DFT results

| Compound | Case | Theory | Remark | Stable charge with the Fermi level at the VBM of ZnO [e] | Stable charge with the Fermi level at the CBM of ZnO [e] |
|---|---|---|---|---|---|
| N on O's site near the interface of amorphous Al2O3 on ZnO(11-20) | 2.3 Å into the ZnO from interface 1 | r²SCAN | one site in one model; shallow levels aren't counted | 2 | -1 |